Computed values

At the r2SCAN+rVV10 level, perovskite-phase BaTiO3 with Na occupying 4 of the Ba sites and Ta occupying 4 of the Ti sites in 8 formula units (one SQS, stress-free, space group Cc) (remark: not checked against measurements) shows a mean tantalum–ligand distance of 1.981 Å, a shortest Ta bond length of 1.911 Å, a Ta effective coordination number of 5.9, a maximum displacement d_max of Ta from its ideal site of 0.11 Å and a maximum displacement d_max of O from its ideal site of 0.07 Å.